Computed values

## Y4BiTe3 [Cmmm]
r2SCAN+rVV10 results
states at Fermi level with spin-orbit coupling: 0.52 per eV per atom

## ScOs₃B₄ (scandium osmium boride) [Cmcm, #63]
DFT-r2SCAN results
states at Fermi level with spin-orbit coupling: 0.21 per eV per atom
cohesive energy with spin-orbit coupling: 7.00 eV/atom

## Y12Ni6Pb [Im-3]
DFT-r2SCAN results
states at Fermi level with spin-orbit coupling: 0.84 per eV per atom

## Ba₇Au₄Zn intermetallic [Cm, #8]
DFT-r2SCAN results
states at Fermi level with spin-orbit coupling: 0.69 per eV per atom

## Ca₂Pt₃Sn₅ intermetallic [Cmc2₁, #36]
DFT-r2SCAN results
states at Fermi level with spin-orbit coupling: 0.25 per eV per atom

## VRuBi intermetallic [P4/nmm, #129]
r2SCAN+rVV10 results
states at Fermi level with spin-orbit coupling: 0.50 per eV per atom

## La₃Pd₂Sn₂ intermetallic [Pbcm, #57]
DFT-r2SCAN results
states at Fermi level with spin-orbit coupling: 0.47 per eV per atom

## Ba1 Cu1 Se4 Te2 [I4̄2m, #121]
r2SCAN+rVV10 results
states at Fermi level with spin-orbit coupling: 0.43 per eV per atom

## Y4Te5Se [C2/m]
r2SCAN+rVV10 results
states at Fermi level with spin-orbit coupling: 0.10 per eV per atom

## Ba3Au2Sn3 [Cmcm]
DFT-r2SCAN results
states at Fermi level with spin-orbit coupling: 0.70 per eV per atom

## Hf₂Cr₃Ir intermetallic [P6₃/mmc, #194]
DFT-r2SCAN results
states at Fermi level with spin-orbit coupling: 0.70 per eV per atom
cohesive energy with spin-orbit coupling: 5.13 eV/atom

## Hf2RuIr [Cmcm]
DFT-r2SCAN results
states at Fermi level with spin-orbit coupling: 0.47 per eV per atom
cohesive energy with spin-orbit coupling: 7.05 eV/atom

## ScHfInAl [P4mm]
DFT-r2SCAN results
states at Fermi level with spin-orbit coupling: 0.66 per eV per atom

## La₂Pt₃Ga intermetallic [Fmmm, #69]
DFT-r2SCAN results
states at Fermi level with spin-orbit coupling: 0.57 per eV per atom

## LaHfZrN₃ (lanthanum hafnium zirconium nitride) [P2₁/m, #11]
DFT-r2SCAN results
states at Fermi level with spin-orbit coupling: 0.33 per eV per atom
cohesive energy with spin-orbit coupling: 6.73 eV/atom

## Ge3 La1 Pt6 Si1 [P6̄m2, #187]
DFT-r2SCAN results
states at Fermi level with spin-orbit coupling: 0.28 per eV per atom

## AcNiZn₂ intermetallic [Cmcm, #63]
DFT-r2SCAN results
states at Fermi level with spin-orbit coupling: 0.46 per eV per atom

## ScTa₂NbC₄ (scandium tantalum niobium carbide) [P2/m, #10]
DFT-r2SCAN results
states at Fermi level with spin-orbit coupling: 0.27 per eV per atom
cohesive energy with spin-orbit coupling: 7.76 eV/atom

## Fe₃Rh₃Pt₂ intermetallic [Pmmm, #47]
DFT-r2SCAN results
states at Fermi level with spin-orbit coupling: 0.71 per eV per atom
cohesive energy with spin-orbit coupling: 5.19 eV/atom

## Se1 Te2 [P3̄m1, #164]
r2SCAN+rVV10 results
states at Fermi level with spin-orbit coupling: 0.33 per eV per atom

## Y₆Ag₅Au intermetallic [Cmmm, #65]
DFT-r2SCAN results
states at Fermi level with spin-orbit coupling: 0.60 per eV per atom

## Ba₆Sr₂RhAu intermetallic [Fm3̄m, #225]
DFT-r2SCAN results
states at Fermi level with spin-orbit coupling: 0.78 per eV per atom

## Yb₇Co₄InGe₁₂ (ytterbium cobalt indium germanide) [P4/m, #83]
DFT-r2SCAN results
states at Fermi level with spin-orbit coupling: 1.61 per eV per atom

## ErPtGe (erbium platinum germanide) [Pnma, #62]
DFT-r2SCAN results
states at Fermi level with spin-orbit coupling: 0.38 per eV per atom

## Ti₅TaFe₄ intermetallic [P4/mmm, #123]
DFT-r2SCAN results
states at Fermi level with spin-orbit coupling: 0.37 per eV per atom
cohesive energy with spin-orbit coupling: 5.08 eV/atom

## YPdSn3 [Cmmm]
DFT-r2SCAN results
states at Fermi level with spin-orbit coupling: 0.27 per eV per atom

## ThZr₂Sn intermetallic [Cmcm, #63]
DFT-r2SCAN results
states at Fermi level with spin-orbit coupling: 0.68 per eV per atom

## Sb4 Se1 Y5 [I4/mmm, #139]
r2SCAN+rVV10 results
states at Fermi level with spin-orbit coupling: 0.22 per eV per atom

## Ge1 Nb1 Te6 [C2/m, #12]
r2SCAN+rVV10 results
states at Fermi level with spin-orbit coupling: 0.42 per eV per atom

## C1 Ge1 Hf3 [Cmcm, #63]
DFT-r2SCAN results
states at Fermi level with spin-orbit coupling: 0.46 per eV per atom

## ScHf₂Ru₄Al intermetallic [R3̄m, #166]
DFT-r2SCAN results
states at Fermi level with spin-orbit coupling: 0.47 per eV per atom
cohesive energy with spin-orbit coupling: 6.28 eV/atom

## Ca₂Ir₄InSn₃ intermetallic [P4̄m2, #115]
DFT-r2SCAN results
states at Fermi level with spin-orbit coupling: 0.44 per eV per atom